compound; case; method; remark; net Bader charge of the zirconium atom in the ground state [e]; Bader charge on Zr in the core-hole state, including the charge of the hole [e]
hydroxylated monoclinic ZrO2(-111) surface (4.5 bridging OH/nm²); "surface Zr atom (bonded to 6 O, and to N of the adsorbate; 1.3 Å below the adsorbate-free surface's top heavy atom) beside intact adsorbed BuNH2, adsorbate coverage of 0.75 per nm²"; r2SCAN on r2SCAN+rVV10 geometries; a bond of the surface opens; 2.66; 2.69